Computed values

compound, system, theory, remark, result
C(100)-(2×1):H diamond with one H per dimer C, "etch step (*C)2(*CH)CH + H2O(g) → (*C)2CH(OH) + *CH2 (H2O breaking the C-C dimer bond), 1.01 nm² cell", rev-vdW-DF2//r2SCAN+rVV10, r2SCAN+rVV10 missed its lab check on barriers; the saddle may be that of another motion, activation energy from the adsorbed state 3.32 eV; TS energy relative to isolated reactants 3.20 eV; reverse barrier 1.51 eV; overall activation barrier ΔE‡ (largest uphill difference between any state and a subsequent one) 3.32 eV
bare rutile TiO2(110), "ordered monolayer of the phosphonic acid C12H24F3O3P (R-PO(OH)2 → RPO3H* + H*, R = 12,12,12-trifluorododecyl, H* on a surface anion), 3.49 molecules per nm², 2 per cell", optB88-vdW on rev-vdW-DF2 geometries, "not checked against measurements; sensitive to the slab's thickness; protons moved, so the layer isn't quite the equation's product", reaction energy per molecule relative to the uncoated surface and gas-phase molecules (negative = favorable) -3.89 eV